Calculated properties

With HSE06 ΔSCF, we obtain for an O atom (bonded to 2 Si at 1.61 to 1.72 Å with an angle of 159°; 1.7 Å from the defect's centre; 0.1 Å into the amorphous SiO2 from the Si/SiO2 interface at the channel's upper face) at a Si dangling bond (backed by two Si and one O) (charge -1; 0.2 Å into the Si from the Si/SiO2 interface at the channel's upper face) in a stack of HfO2/SiO2 on Si(001) (model 2) (remark: atoms' shifts narrowly missed their lab check; one small model of the interface) an O 1s core-level shift relative to the mean binding energy inside the defect-free amorphous SiO₂ on the channel's upper face of -2.29 eV.
Calculations on gaseous RuCl3 with PBE0-D3(BJ) yield a shortest Ru–Cl bond distance between the central atom and a ligand of 2.165 Å, an upper end of the range of central Ru to ligand Cl distances of 2.204 Å, an IAO partial charge of the central Ru atom of 0.94 e and a central-atom Ru charge from Bader charge analysis of 1.19 e.
Calculations on a vacancy of Zr in ZrSiO4 [I41/amd] (charge -3, spin 1/2, about Cs symmetry, nucleus: Zr with 8 O at 2.13 to 2.28 Å, 4.59 Å from the atom with the most spin) with r²SCAN on HSE06 geometries (remark: this charge is never the stable one; the state is in doubt; the isotropic part lacks core polarization; in a test radical the isotropic part was over 25% off the all-electron value) yield a Zr-91 spin-dipolar hyperfine constant A_dip (A∥ = A_iso + 2A_dip) of -0.03 MHz.
With DD-PBE0 on HSE06 geometries, we obtain for Al on Si's site next to N on O's site in alpha-quartz SiO2 [P3221] (charge +1, spin 1/2, about C1 symmetry, nucleus: Al with 3 O at 1.66 to 1.95 Å and 1 N at 1.92 Å, part of the defect, 1.92 Å from the atom with the most spin) a quadrupole coupling constant C_Q(²⁷Al) of -18.4 MHz and a Voronoi atomic spin population ρ of -0.003 electrons.
With r²SCAN+rVV10 on rescaled rev-vdW-DF2 geometries, we obtain for outward diffusion of H at the Si-terminated MnP-type RhSi(011) surface (axes b < a < c, 1.3 H atoms/nm², from its most stable site up to 2.15 Å deep to that on the surface) (remark: not checked against measurements) an overall activation barrier E_a (not ZPE-corrected) of 0.29 eV.
Calculations on a C atom (bonded to 3 H and O; one of 4 alike) of intact adsorbed Hf(OMe)4 on dimerized Si(100) (2×1) fully covered by OH/H pairs, one per dimer, with the OH groups in line along one side of the row (0.85 nm⁻² coverage) with r²SCAN ΔSCF on r²SCAN+rVV10 geometries (remark: its lab check passed, but had no case like this) yield a binding energy E_b of the carbon 1s level with respect to the vacuum level of the surface without adsorbates (calibrated to one measured line) of 290.84 eV.
With RPBE on r²SCAN geometries, we obtain for Cu migration by the vacancy mechanism in VN [P-6m2] (on V's site, paired with a vacancy of V) (remark: not checked against measurements; a structure wasn't relaxed in its final electronic state; activation energies built on it missed their lab check) an in-plane migration barrier, (001) plane of 2.26 eV, an upper bound on the barrier to 3D long-range migration, E_m of 2.88 eV and a peak energy of the highest impurity–vacancy exchange step, measured from the most strongly bound impurity–vacancy pair of 1.20 eV.
Calculations on an isolated slab of 4 cation layers cut parallel to the (100) plane of β-Ga₂O₃ (space group C2/m) (clean slab, indexed to a 12.2 × 3.0 × 5.8 Å bulk cell) with r²SCAN+rVV10 (remark: not checked against measurements) yield a surface stress σ_s parallel to the 3.04 Å side of the cell (+ tensile, − compressive) of 3.38 N/m, a surface stress f_⊥ (perpendicular to the 3.04 Å cell edge, positive for tension) of 1.68 N/m and an absolute off-diagonal component of the surface stress tensor, with one axis along the 3.04 Å cell edge of 0.00 N/m.